| crystal | symmetry | functional | arithmetic mean of the Voigt and Reuss shear moduli [GPa] | modulus of elasticity (Hill average) [GPa] | maximum zone-centre phonon frequency ω_max of the modelled cell [cm^-1] | enthalpy of mixing ΔH_mix from the C2/m end members Pd4Au3In2 and Ni4Au3In2 [meV per atom] | polycrystalline Poisson's ratio ν (Hill average) | longitudinal sound speed in the polycrystalline material [km s⁻¹] |
|---|---|---|---|---|---|---|---|---|
| Ni2Pd2Au3In2 | #8 | MACE-MPA-0 (machine-learned potential) | 31.86 | 88.10 | 160.3 | 22.68 | 0.383 | 3.593 |